Rb6OBr4 (R-3c); HSE06@PBE; calculated electronic band gap 3.06 eV
rhombohedral Sr2OTe (#166); DFT (PBE) (remark: doubtful); average high-frequency dielectric constant 5.883
trigonal SbB2N3 (#156); rev-vdW-DF2; calculated electronic band gap 0.00 eV
HfZr2NbSi4 (Pmmm); PET-OMAD-S (machine-learned potential); frequency of the lowest Γ-point optical mode (negative values denote imaginary frequencies) -67.66 cm^-1